Computed values

We ran r2SCAN+rVV10 on the etch step (*Ge)SiF3 + *Ge-F → *Ge + *Ge + SiF4(g) (SiF4 leaving, with a neighbour's F; once the site has reacted with 2 F2; Ge in place of three of the site's Si neighbours) on Si(100)-(2×1), with one F on each dimer atom (1.18 nm² cell) and found that its silicon-fluorine distance in the transition-state geometry, for the bond that forms is 1.68 Å, its Ge-F separation at the saddle point (bond broken in the reaction) is 2.13 Å, its Si-Ge separation at the saddle point (bond broken in the reaction) is 2.72 Å and its lower bound on the magnitude of the transition-state imaginary frequency is 68 cm^-1.